Relaxed structures from a DFT study of Ti substituting for Ni at the coincidence interface of NiAl(110) with bcc Ta(110)

They can include metastable forms and reference structures, such as a clean host or a free molecule. Learned potentials proposed many of the starting structures, and made any amorphous part.

A slab (Al48Ni47Ta36Ti), relaxed in r2SCAN with the first 21 atoms held:
132
Lattice="8.5906 0 0 2.8635 8.0993 0 0 0 36.48" pbc="T T F"
Ta 1.503 1.775 13.38
Ta 4.367 1.775 13.38
Ta 7.23 1.775 13.38
Ta 3.086 4.408 13.448
Ta 5.95 4.408 13.448
Ta 8.814 4.408 13.448
Ta 4.67 7.041 13.38
Ta 7.533 7.041 13.38
Ta 10.397 7.041 13.38
Ni 1.654 0.359 15.676
Ni 4.518 0.359 15.676
Ni 7.381 0.359 15.676
Al 3.048 2.416 15.734
Al 5.911 2.416 15.734
Al 8.775 2.416 15.734
Ni 1.654 4.408 15.704
Ni 4.518 4.408 15.704
Ni 7.382 4.408 15.704
Al 3.125 6.4 15.734
Al 5.989 6.4 15.734
Al 8.852 6.4 15.734
Ta 0.221 0.36 6.503
Ta 3.085 0.36 6.503
Ta 5.949 0.36 6.503
Ta 2.129 3.049 6.501
Ta 4.993 3.049 6.501
Ta 7.856 3.049 6.502
Ta 4.041 5.771 6.501
Ta 6.905 5.771 6.501
Ta 9.768 5.771 6.501
Ta 1.189 1.707 8.743
Ta 4.053 1.707 8.743
Ta 6.916 1.707 8.743
Ta 3.085 4.41 8.725
Ta 5.949 4.41 8.725
Ta 8.812 4.41 8.725
Ta 4.982 7.112 8.743
Ta 7.845 7.112 8.743
Ta 10.709 7.112 8.743
Ta 2.166 3.08 11.048
Ta 5.03 3.08 11.048
Ta 7.893 3.08 11.048
Ta 4.004 5.738 11.048
Ta 6.868 5.738 11.048
Ta 9.732 5.738 11.048
Ta 0.222 0.36 11.1
Ta 3.086 0.36 11.1
Ta 5.949 0.36 11.1
Al 0.223 0.359 17.729
Al 3.086 0.359 17.728
Al 5.95 0.359 17.729
Ni 1.645 2.36 17.749
Ni 4.508 2.361 17.749
Ni 7.372 2.361 17.749
Al 3.086 4.407 17.749
Al 5.95 4.407 17.749
Al 8.814 4.408 17.749
Ni 4.528 6.455 17.743
Ni 7.392 6.456 17.744
Ni 10.255 6.456 17.744
Ni 1.654 0.358 19.767
Ni 4.518 0.358 19.766
Ni 7.382 0.358 19.767
Al 3.084 2.384 19.776
Al 5.947 2.384 19.776
Al 8.811 2.384 19.775
Ni 1.654 4.408 19.775
Ni 4.518 4.408 19.775
Ni 7.382 4.408 19.775
Al 3.088 6.432 19.768
Al 5.953 6.432 19.766
Al 8.817 6.432 19.768
Al 0.224 0.359 21.795
Al 3.086 0.36 21.793
Al 5.949 0.359 21.793
Ni 1.653 2.382 21.804
Ni 4.518 2.379 21.806
Ni 7.382 2.377 21.804
Al 3.088 4.408 21.797
Al 5.95 4.406 21.798
Al 8.812 4.408 21.8
Ni 4.521 6.437 21.785
Ni 7.38 6.437 21.785
Ni 10.246 6.437 21.791
Ni 1.661 0.362 23.818
Ni 4.514 0.36 23.816
Ni 7.379 0.358 23.815
Al 3.086 2.385 23.834
Al 5.95 2.383 23.834
Al 8.813 2.384 23.833
Ni 1.658 4.409 23.822
Ni 4.522 4.407 23.823
Ni 7.375 4.405 23.826
Al 3.093 6.433 23.812
Al 5.95 6.433 23.814
Al 8.807 6.432 23.812
Al 0.227 0.361 25.827
Al 5.942 0.362 25.843
Al 3.094 4.405 25.846
Al 8.81 4.407 25.831
Ni 4.526 6.425 25.846
Ni 7.374 6.443 25.847
Ni 10.245 6.434 25.818
Al 3.09 0.363 25.853
Ni 1.657 2.391 25.882
Ni 4.518 2.384 25.874
Ni 7.379 2.376 25.881
Al 5.946 4.405 25.857
Ni 1.636 0.355 27.837
Ni 7.398 0.364 27.827
Ni 1.639 4.404 27.832
Ni 7.401 4.413 27.841
Al 3.084 6.426 27.83
Al 8.816 6.441 27.83
Ni 4.52 0.379 27.899
Al 3.092 2.379 27.91
Al 5.944 2.388 27.91
Al 8.813 2.384 27.919
Ni 4.515 4.388 27.903
Al 5.95 6.434 27.873
Ni 10.245 6.434 29.727
Ni 1.7 2.367 29.85
Ni 7.336 2.403 29.85
Ni 4.454 6.396 29.774
Ni 7.446 6.473 29.773
Al 2.994 0.234 29.973
Al 6.056 0.28 29.984
Al 0.219 0.363 29.96
Al 8.817 4.407 29.962
Al 2.98 4.49 29.988
Al 6.042 4.536 29.975
Ti 4.518 2.385 30.29

A slab (Al48Ni47Ta36Ti), relaxed in r2SCAN with the first 21 atoms held:
132
Lattice="8.5906 0 0 2.8635 8.0993 0 0 0 36.48" pbc="T T F"
Ta 1.503 1.775 13.38
Ta 4.367 1.775 13.38
Ta 7.23 1.775 13.38
Ta 3.086 4.408 13.448
Ta 5.95 4.408 13.448
Ta 8.814 4.408 13.448
Ta 4.67 7.041 13.38
Ta 7.533 7.041 13.38
Ta 10.397 7.041 13.38
Ni 1.654 0.359 15.676
Ni 4.518 0.359 15.676
Ni 7.381 0.359 15.676
Al 3.048 2.416 15.734
Al 5.911 2.416 15.734
Al 8.775 2.416 15.734
Ni 1.654 4.408 15.704
Ni 4.518 4.408 15.704
Ni 7.382 4.408 15.704
Al 3.125 6.4 15.734
Al 5.989 6.4 15.734
Al 8.852 6.4 15.734
Ta 0.221 0.36 6.501
Ta 3.085 0.36 6.501
Ta 5.948 0.36 6.501
Ta 2.129 3.049 6.499
Ta 4.993 3.049 6.499
Ta 7.855 3.049 6.499
Ta 4.041 5.771 6.499
Ta 6.905 5.771 6.499
Ta 9.768 5.771 6.499
Ta 1.189 1.707 8.742
Ta 4.053 1.707 8.742
Ta 6.916 1.707 8.742
Ta 3.085 4.409 8.724
Ta 5.949 4.409 8.724
Ta 8.812 4.409 8.724
Ta 4.981 7.112 8.742
Ta 7.845 7.112 8.742
Ta 10.709 7.112 8.742
Ta 2.166 3.08 11.047
Ta 5.029 3.08 11.047
Ta 7.893 3.08 11.047
Ta 4.004 5.738 11.047
Ta 6.868 5.738 11.047
Ta 9.731 5.738 11.047
Ta 0.222 0.36 11.099
Ta 3.085 0.36 11.099
Ta 5.949 0.36 11.099
Al 0.222 0.358 17.73
Al 3.086 0.358 17.729
Al 5.95 0.358 17.73
Ni 1.645 2.36 17.746
Ni 4.509 2.36 17.746
Ni 7.371 2.362 17.746
Al 3.087 4.408 17.749
Al 5.949 4.408 17.749
Al 8.813 4.408 17.748
Ni 4.528 6.456 17.746
Ni 7.392 6.455 17.746
Ni 10.255 6.454 17.747
Ni 1.656 0.36 19.767
Ni 4.517 0.354 19.767
Ni 7.382 0.357 19.769
Al 3.085 2.383 19.771
Al 5.945 2.381 19.772
Al 8.811 2.382 19.772
Ni 1.656 4.41 19.771
Ni 4.518 4.407 19.776
Ni 7.381 4.404 19.771
Al 3.091 6.434 19.772
Al 5.951 6.431 19.771
Al 8.816 6.432 19.773
Al 0.226 0.358 21.796
Al 3.086 0.357 21.799
Al 5.947 0.356 21.796
Ni 1.66 2.382 21.792
Ni 4.516 2.379 21.798
Ni 7.377 2.38 21.796
Al 3.087 4.407 21.798
Al 5.949 4.406 21.798
Al 8.813 4.407 21.794
Ni 4.52 6.434 21.798
Ni 7.377 6.431 21.793
Ni 10.25 6.433 21.796
Ni 1.656 0.343 23.833
Ni 4.517 0.37 23.833
Ni 7.382 0.357 23.816
Al 3.087 2.381 23.828
Al 5.945 2.381 23.827
Al 8.817 2.379 23.805
Ni 1.656 4.408 23.825
Ni 4.518 4.406 23.825
Ni 7.381 4.404 23.824
Al 3.091 6.431 23.828
Al 5.949 6.431 23.828
Al 8.81 6.434 23.805
Al 0.219 0.354 25.841
Al 3.086 0.356 25.846
Al 5.953 0.358 25.841
Ni 1.632 2.382 25.831
Ni 7.411 2.379 25.826
Al 3.068 4.408 25.843
Al 5.969 4.404 25.842
Ni 7.404 6.43 25.831
Ni 10.216 6.433 25.827
Ni 4.512 2.404 25.905
Al 8.813 4.406 25.858
Ni 4.524 6.407 25.906
Ni 1.615 0.331 27.882
Ni 4.557 0.38 27.882
Ni 7.381 0.355 27.886
Al 3.002 2.272 27.866
Al 6.038 2.301 27.852
Al 8.809 2.382 27.893
Ni 1.672 4.397 27.892
Ni 7.363 4.414 27.891
Al 8.817 6.429 27.893
Al 2.998 6.509 27.852
Al 6.034 6.54 27.865
Ti 4.52 4.406 28.179
Ni 1.652 2.354 29.826
Ni 7.363 2.387 29.823
Ni 4.531 2.49 29.786
Ni 4.506 6.319 29.786
Ni 10.264 6.421 29.823
Ni 7.381 6.453 29.825
Al 0.211 0.354 30.006
Al 3.086 0.355 29.995
Al 5.96 0.355 30.006
Al 8.813 4.404 30.01
Al 2.921 4.386 30.33
Al 6.116 4.421 30.332

A slab (Al48Ni47Ta36Ti), relaxed in r2SCAN with the first 21 atoms held:
132
Lattice="8.5906 0 0 2.8635 8.0993 0 0 0 36.48" pbc="T T F"
Ta 1.503 1.775 13.38
Ta 4.367 1.775 13.38
Ta 7.23 1.775 13.38
Ta 3.086 4.408 13.448
Ta 5.95 4.408 13.448
Ta 8.814 4.408 13.448
Ta 4.67 7.041 13.38
Ta 7.533 7.041 13.38
Ta 10.397 7.041 13.38
Ni 1.654 0.359 15.676
Ni 4.518 0.359 15.676
Ni 7.381 0.359 15.676
Al 3.048 2.416 15.734
Al 5.911 2.416 15.734
Al 8.775 2.416 15.734
Ni 1.654 4.408 15.704
Ni 4.518 4.408 15.704
Ni 7.382 4.408 15.704
Al 3.125 6.4 15.734
Al 5.989 6.4 15.734
Al 8.852 6.4 15.734
Ti 1.196 1.723 4.613
Ta 5.967 0.379 6.449
Ta 4.977 3.033 6.45
Ta 3.08 0.372 6.462
Ta 7.869 3.04 6.456
Ta 4.094 5.751 6.454
Ta 6.9 5.763 6.453
Ta 9.714 5.793 6.458
Ta 0.193 0.314 6.551
Ta 2.157 3.103 6.556
Ta 4.056 1.697 8.744
Ta 6.913 1.716 8.74
Ta 3.096 4.416 8.737
Ta 5.948 4.404 8.7
Ta 8.801 4.422 8.732
Ta 4.994 7.101 8.743
Ta 7.846 7.117 8.712
Ta 1.189 1.706 8.795
Ta 10.699 7.108 8.752
Ta 2.167 3.075 11.048
Ta 5.032 3.083 11.044
Ta 6.872 5.738 11.032
Ta 0.22 0.361 11.101
Ta 3.085 0.354 11.101
Ta 5.945 0.357 11.093
Ta 7.892 3.083 11.051
Ta 4.002 5.743 11.052
Ta 9.735 5.739 11.051
Al 0.223 0.358 17.728
Al 3.086 0.358 17.728
Al 5.95 0.358 17.729
Ni 1.644 2.36 17.748
Ni 4.508 2.36 17.749
Ni 7.372 2.361 17.749
Al 3.086 4.407 17.749
Al 5.95 4.407 17.749
Al 8.814 4.407 17.749
Ni 4.528 6.455 17.745
Ni 7.392 6.455 17.745
Ni 10.255 6.455 17.743
Ni 1.654 0.358 19.766
Ni 4.519 0.358 19.766
Ni 7.382 0.357 19.765
Al 3.083 2.383 19.774
Al 5.948 2.383 19.774
Al 8.811 2.382 19.776
Ni 1.654 4.407 19.775
Ni 4.518 4.407 19.774
Ni 7.383 4.406 19.774
Al 3.088 6.431 19.768
Al 5.953 6.432 19.768
Al 8.817 6.431 19.768
Al 0.223 0.359 21.793
Al 3.087 0.357 21.793
Al 5.949 0.358 21.792
Ni 1.656 2.376 21.805
Ni 4.518 2.378 21.801
Ni 7.38 2.38 21.805
Al 3.088 4.406 21.797
Al 5.949 4.406 21.797
Al 8.813 4.405 21.798
Ni 4.519 6.438 21.787
Ni 7.382 6.433 21.787
Ni 10.246 6.436 21.792
Ni 1.66 0.357 23.818
Ni 4.519 0.353 23.815
Ni 7.375 0.358 23.811
Al 3.097 2.381 23.835
Al 5.939 2.382 23.835
Al 8.813 2.382 23.833
Ni 1.661 4.404 23.818
Ni 4.517 4.409 23.823
Ni 7.377 4.405 23.825
Al 3.086 6.434 23.815
Al 5.95 6.431 23.815
Al 8.814 6.428 23.815
Al 0.222 0.361 25.826
Al 3.089 0.358 25.841
Al 5.947 0.355 25.836
Al 3.089 4.407 25.84
Al 5.948 4.405 25.845
Al 8.814 4.401 25.829
Ni 4.518 6.437 25.847
Ni 7.382 6.425 25.847
Ni 10.245 6.431 25.848
Ni 1.68 2.386 25.865
Ni 4.518 2.381 25.925
Ni 7.356 2.376 25.865
Ni 4.522 0.343 27.836
Ni 1.646 0.357 27.84
Ni 7.383 0.371 27.834
Al 8.813 2.381 27.829
Ni 1.653 4.391 27.838
Ni 4.514 4.418 27.84
Ni 7.391 4.405 27.844
Al 3.081 6.437 27.864
Al 5.95 6.431 27.869
Al 8.819 6.424 27.864
Al 3.121 2.373 27.972
Al 5.915 2.388 27.972
Ni 1.564 2.378 29.765
Ni 7.471 2.383 29.765
Ni 4.5 6.352 29.789
Ni 10.245 6.43 29.778
Ni 7.4 6.508 29.789
Al 3.034 0.346 29.917
Al 5.989 0.379 29.916
Al 3.048 4.381 29.917
Al 6.002 4.414 29.918
Al 0.231 0.326 29.99
Al 8.805 4.435 29.991

A slab (Al48Ni47Ta36Ti, net moment 1.5 μB), relaxed in r2SCAN with the first 21 atoms held:
132
Lattice="8.5906 0 0 2.8635 8.0993 0 0 0 36.48" pbc="T T F"
Ta 1.503 1.775 13.38
Ta 4.367 1.775 13.38
Ta 7.23 1.775 13.38
Ta 3.086 4.408 13.448
Ta 5.95 4.408 13.448
Ta 8.814 4.408 13.448
Ta 4.67 7.041 13.38
Ta 7.533 7.041 13.38
Ta 10.397 7.041 13.38
Ni 1.654 0.359 15.676
Ni 4.518 0.359 15.676
Ni 7.381 0.359 15.676
Al 3.048 2.416 15.734
Al 5.911 2.416 15.734
Al 8.775 2.416 15.734
Ni 1.654 4.408 15.704
Ni 4.518 4.408 15.704
Ni 7.382 4.408 15.704
Al 3.125 6.4 15.734
Al 5.989 6.4 15.734
Al 8.852 6.4 15.734
Ta 0.223 0.358 6.505
Ta 3.087 0.359 6.505
Ta 5.95 0.359 6.505
Ta 2.13 3.047 6.504
Ta 4.993 3.047 6.504
Ta 7.857 3.047 6.504
Ta 4.043 5.769 6.504
Ta 6.907 5.769 6.504
Ta 9.77 5.769 6.504
Ta 1.19 1.706 8.745
Ta 4.053 1.706 8.745
Ta 6.917 1.706 8.745
Ta 3.087 4.408 8.727
Ta 5.95 4.408 8.727
Ta 8.814 4.408 8.727
Ta 4.983 7.111 8.745
Ta 7.847 7.111 8.745
Ta 10.71 7.111 8.745
Ta 2.167 3.079 11.049
Ta 5.031 3.079 11.049
Ta 7.894 3.079 11.049
Ta 4.006 5.737 11.049
Ta 6.87 5.737 11.049
Ta 9.733 5.737 11.049
Ta 0.223 0.358 11.101
Ta 3.087 0.358 11.101
Ta 5.95 0.358 11.101
Al 0.223 0.359 17.728
Al 3.086 0.359 17.728
Al 5.95 0.359 17.729
Ni 1.645 2.36 17.748
Ni 4.508 2.361 17.748
Ni 7.372 2.361 17.748
Al 3.086 4.408 17.749
Al 5.95 4.408 17.749
Al 8.813 4.408 17.749
Ni 4.528 6.455 17.744
Ni 7.392 6.456 17.744
Ni 10.255 6.456 17.744
Ni 1.654 0.359 19.767
Ni 4.518 0.359 19.766
Ni 7.382 0.359 19.766
Al 3.084 2.384 19.774
Al 5.947 2.384 19.774
Al 8.811 2.384 19.774
Ni 1.654 4.408 19.775
Ni 4.518 4.409 19.774
Ni 7.383 4.409 19.776
Al 3.088 6.433 19.769
Al 5.953 6.433 19.767
Al 8.817 6.433 19.769
Al 0.224 0.36 21.795
Al 3.087 0.361 21.793
Al 5.949 0.36 21.793
Ni 1.654 2.382 21.802
Ni 4.518 2.381 21.803
Ni 7.381 2.379 21.802
Al 3.088 4.409 21.798
Al 5.95 4.408 21.797
Al 8.813 4.409 21.8
Ni 4.52 6.439 21.787
Ni 7.38 6.437 21.787
Ni 10.246 6.438 21.792
Ni 1.662 0.363 23.817
Ni 4.514 0.36 23.816
Ni 7.378 0.359 23.815
Al 3.087 2.387 23.832
Al 5.948 2.384 23.832
Al 8.814 2.385 23.83
Ni 1.659 4.41 23.822
Ni 4.522 4.409 23.824
Ni 7.374 4.405 23.825
Al 3.092 6.435 23.814
Al 5.95 6.434 23.816
Al 8.808 6.433 23.814
Al 0.226 0.362 25.826
Al 5.941 0.362 25.844
Al 3.095 4.408 25.848
Al 8.81 4.408 25.83
Ni 4.527 6.431 25.849
Ni 7.372 6.44 25.849
Ni 10.245 6.436 25.825
Al 3.092 0.365 25.853
Ni 1.659 2.393 25.875
Ni 4.518 2.385 25.876
Ni 7.378 2.377 25.875
Al 5.944 4.406 25.857
Ni 1.637 0.358 27.835
Ni 7.398 0.367 27.828
Ni 1.639 4.405 27.832
Ni 7.399 4.414 27.84
Al 3.084 6.429 27.833
Al 8.816 6.442 27.833
Ni 4.521 0.382 27.906
Al 3.09 2.381 27.907
Al 5.946 2.39 27.907
Al 8.813 2.386 27.907
Ni 4.515 4.389 27.911
Al 5.95 6.436 27.875
Ni 10.245 6.436 29.732
Ni 1.691 2.371 29.837
Ni 7.345 2.402 29.837
Ni 4.454 6.388 29.778
Ni 7.445 6.484 29.777
Al 2.982 0.235 29.969
Al 6.066 0.283 29.981
Al 0.222 0.36 29.962
Al 8.815 4.413 29.963
Al 2.97 4.49 29.984
Al 6.054 4.538 29.972
Ti 4.518 2.387 30.293

A slab (Al48Ni47Ta36Ti, net moment 1.7 μB), relaxed in r2SCAN with the first 21 atoms held:
132
Lattice="8.5906 0 0 2.8635 8.0993 0 0 0 36.48" pbc="T T F"
Ta 1.503 1.775 13.38
Ta 4.367 1.775 13.38
Ta 7.23 1.775 13.38
Ta 3.086 4.408 13.448
Ta 5.95 4.408 13.448
Ta 8.814 4.408 13.448
Ta 4.67 7.041 13.38
Ta 7.533 7.041 13.38
Ta 10.397 7.041 13.38
Ni 1.654 0.359 15.676
Ni 4.518 0.359 15.676
Ni 7.381 0.359 15.676
Al 3.048 2.416 15.734
Al 5.911 2.416 15.734
Al 8.775 2.416 15.734
Ni 1.654 4.408 15.704
Ni 4.518 4.408 15.704
Ni 7.382 4.408 15.704
Al 3.125 6.4 15.734
Al 5.989 6.4 15.734
Al 8.852 6.4 15.734
Ti 1.198 1.695 4.52
Ta 7.861 3.046 6.446
Ta 3.091 0.362 6.451
Ta 5.973 0.373 6.454
Ta 4.973 3.036 6.454
Ta 4.08 5.754 6.463
Ta 6.904 5.762 6.461
Ta 9.732 5.784 6.466
Ta 0.2 0.32 6.552
Ta 2.149 3.09 6.553
Ta 4.055 1.701 8.738
Ta 6.914 1.71 8.736
Ta 5.949 4.405 8.706
Ta 8.807 4.417 8.727
Ta 4.99 7.103 8.74
Ta 7.846 7.113 8.719
Ta 1.19 1.705 8.784
Ta 3.105 4.425 8.752
Ta 10.691 7.096 8.768
Ta 2.167 3.074 11.047
Ta 5.032 3.078 11.041
Ta 7.891 3.08 11.049
Ta 6.871 5.738 11.035
Ta 0.222 0.361 11.1
Ta 3.088 0.356 11.099
Ta 5.948 0.358 11.091
Ta 4.006 5.742 11.051
Ta 9.734 5.737 11.051
Al 0.223 0.359 17.729
Al 3.087 0.359 17.728
Al 5.95 0.36 17.729
Ni 1.645 2.361 17.749
Ni 4.509 2.361 17.749
Ni 7.372 2.362 17.749
Al 3.087 4.408 17.749
Al 5.95 4.408 17.749
Al 8.814 4.408 17.749
Ni 4.528 6.456 17.745
Ni 7.392 6.457 17.745
Ni 10.255 6.456 17.743
Ni 1.654 0.36 19.766
Ni 4.519 0.359 19.766
Ni 7.382 0.359 19.766
Al 3.084 2.385 19.775
Al 5.948 2.385 19.775
Al 8.811 2.385 19.776
Ni 1.655 4.409 19.775
Ni 4.518 4.409 19.775
Ni 7.383 4.408 19.774
Al 3.089 6.434 19.768
Al 5.953 6.433 19.768
Al 8.817 6.433 19.768
Al 0.223 0.361 21.794
Al 3.088 0.36 21.793
Al 5.949 0.36 21.792
Ni 1.656 2.379 21.805
Ni 4.518 2.381 21.801
Ni 7.38 2.383 21.805
Al 3.088 4.409 21.797
Al 5.949 4.409 21.798
Al 8.814 4.408 21.798
Ni 4.52 6.44 21.787
Ni 7.382 6.436 21.788
Ni 10.246 6.438 21.792
Ni 1.66 0.361 23.818
Ni 4.52 0.357 23.815
Ni 7.376 0.362 23.811
Al 3.097 2.385 23.836
Al 5.94 2.386 23.836
Al 8.814 2.385 23.833
Ni 1.661 4.408 23.819
Ni 4.517 4.412 23.823
Ni 7.377 4.409 23.826
Al 3.087 6.437 23.815
Al 5.951 6.434 23.815
Al 8.814 6.431 23.815
Al 0.223 0.366 25.827
Al 3.089 0.362 25.841
Al 5.948 0.359 25.837
Al 3.089 4.412 25.84
Al 5.949 4.409 25.845
Al 8.815 4.405 25.83
Ni 4.518 6.442 25.848
Ni 7.382 6.429 25.848
Ni 10.246 6.435 25.849
Ni 1.68 2.39 25.865
Ni 4.519 2.386 25.925
Ni 7.357 2.38 25.865
Ni 4.523 0.348 27.837
Ni 1.646 0.362 27.84
Ni 7.384 0.376 27.835
Al 8.814 2.385 27.829
Ni 1.653 4.396 27.839
Ni 4.514 4.423 27.841
Ni 7.391 4.41 27.845
Al 3.081 6.442 27.864
Al 5.95 6.436 27.87
Al 8.82 6.429 27.864
Al 3.121 2.378 27.972
Al 5.916 2.393 27.972
Ni 1.564 2.384 29.765
Ni 7.473 2.389 29.765
Ni 4.5 6.358 29.789
Ni 10.246 6.435 29.779
Ni 7.4 6.514 29.789
Al 3.034 0.352 29.918
Al 5.99 0.385 29.917
Al 3.048 4.386 29.919
Al 6.002 4.42 29.919
Al 0.231 0.331 29.991
Al 8.806 4.441 29.992
